LiRuGa2 (space group Fm-3m) by PBEsol+DMFT => theoretical Eg 0.00 eV
TiSiO4 (space group Cmmm) by rigid-ion Morse (force field) => V/N 9.4 Å³ per atom
Ga5AlP4Sb2 (space group Pmm2), +1.5% biaxial strain in the (001) plane by B1WC => theoretical Eg 1.09 eV
Ag2SiSe3 (space group Cmc21) by r²SCAN => lowest optical-branch frequency at the BZ center (negative for an imaginary mode) 20.32 1/cm